compound & space group & system & method & result \\
\hline
F & I4/m & - & DD-PBE0 & computed Eg 13.13 eV \\
Hf1 O4 Zr1 & I-4m2 & P = 5 GPa & HSE06+BSE & Eb^exc of the direct-exciton ground state 0.579 eV; lowest optically allowed excitonic transition energy 5.172 eV; n at 589 nm including e–h interaction 2.140 \\